Simulation summary

sphalerite-type cadmium telluride(110) surface, 9.3 Å film by hybrid DFT (HSE06) → computed band gap 2.12 eV; vs experiment: bulk CdTe (F-43m): band gap 1.45 eV (298 K)
CdBiS2Br(100) surface (C2/m), 19.9 Å film by DFT (r2SCAN) → ionization energy 5.24 eV
H4MnO2Br2 (C2/m) by DFT-PBEsol (remark: not the ground state) → largest spin moment on one atom 4.336 μB
ScZnSi (P-6m2), Ti atom occupying a Sc lattice site (TiSc), 16.7% Ti by DFT-PBE → lattice constant a 4.174 Å, lattice constant c 3.216 Å, mean distance from the doped site to its 12 nearest neighbours 2.878 Å, change in volume per atom -2.350 %